Simulation summary

## ZrVN₂ (P6̄m2, hexagonal)
PET-OMat-S (machine-learned potential) results
polycrystalline shear modulus in the Voigt-Reuss-Hill approximation: 113.9 GPa
Young's modulus (Voigt–Reuss–Hill average): 296.6 GPa
C11: 426.8 GPa
C12: 139.6 GPa
C13: 154.1 GPa
C33: 514.4 GPa

## Hg₅STe₄ (R3m, rhombohedral)
Stillinger-Weber (force field) results
polycrystalline shear modulus in the Voigt-Reuss-Hill approximation: 15.48 GPa
Young's modulus (Voigt–Reuss–Hill average): 41.79 GPa
C11: 69.23 GPa
C12: 36.70 GPa
C13: 33.42 GPa
C33: 71.71 GPa

## Be₂BiI (P3m1, trigonal)
LDA results
remark: doubtful
polycrystalline shear modulus in the Voigt-Reuss-Hill approximation: 14.11 GPa
Young's modulus (Voigt–Reuss–Hill average): 36.50 GPa
C11: 68.45 GPa
C12: 49.27 GPa
C13: 2.41 GPa
C33: 44.54 GPa

## Sn₃GeSi₂N₈ (C2, monoclinic)
PET-OMAD-S (machine-learned potential) results
polycrystalline shear modulus in the Voigt-Reuss-Hill approximation: 67.04 GPa
Young's modulus (Voigt–Reuss–Hill average): 174.5 GPa

## Rb₂TaCl₆ (Fm3̄m, cubic)
PET-OMat-S (machine-learned potential) results
polycrystalline shear modulus in the Voigt-Reuss-Hill approximation: 5.54 GPa
Young's modulus (Voigt–Reuss–Hill average): 14.40 GPa
C11: 16.70 GPa
C12: 9.66 GPa
C44: 7.51 GPa
VRH Poisson's ratio: 0.300

## hcp Al (P63/mmc)
PET-OMAD-S (machine-learned potential) results
polycrystalline shear modulus in the Voigt-Reuss-Hill approximation: 19.54 GPa
Young's modulus (Voigt–Reuss–Hill average): 54.11 GPa
C11: 119.7 GPa
C12: 61.14 GPa
C13: 53.21 GPa
C33: 128.2 GPa
observed: Al (Fm-3m): shear modulus = 26 GPa (bulk); Al (fcc, Fm-3m): Young's modulus = 70 GPa

## Ba₂HfO₄ (I4/mmm, tetragonal)
CHGNet 0.3.0 (machine-learned potential) results
polycrystalline shear modulus in the Voigt-Reuss-Hill approximation: 45.47 GPa
Young's modulus (Voigt–Reuss–Hill average): 118.9 GPa
C11: 192.7 GPa
C12: 55.47 GPa
C13: 67.55 GPa
C33: 162.5 GPa

## InAl₄ (R3̄m, rhombohedral)
PET-OMat-S (machine-learned potential) results
polycrystalline shear modulus in the Voigt-Reuss-Hill approximation: 13.62 GPa
Young's modulus (Voigt–Reuss–Hill average): 37.85 GPa
C11: 88.22 GPa
C12: 50.23 GPa
C13: 39.79 GPa
C33: 79.61 GPa